Calculated properties

formula  symmetry  case  functional  remark  site spin magnetisation (Voronoi-cell integration) [electrons]
diamond cubic Si  Fd-3m  interstitial Tc, charge -1, spin 1, about Td symmetry, nucleus: Tc with 10 Si at 2.44 to 2.72 Å, part of the defect and with the most spin  r2SCAN on HSE06 geometries  sensitive to the k-mesh  0.793